Simulation summary

When Ca3Th2Ge3 (No. 193) is calculated with the learned potential PET-MAD, at its own relaxed structure and not DFT's, the volume in a learned potential, at its own relaxed structure is 27.88 Å³ per atom, the formation energy in a learned potential, at its own relaxed structures is -0.673 eV per atom and the energy above rivals in a learned potential, at its own relaxed structures is 105 meV per atom.

We ran the learned potential PET-MAD, at its own relaxed structure and not DFT's on Li2As7Te12 (No. 12) and found that its volume in a learned potential, at its own relaxed structure is 28.07 Å³ per atom, its formation energy in a learned potential, at its own relaxed structures is -0.146 eV per atom and its energy above rivals in a learned potential, at its own relaxed structures is 33 meV per atom.